Calculated properties

compound; space group; theory; computed band gap [eV]
tetragonal Ba3SiO5; I4/mcm; HSE06@PBE; 5.04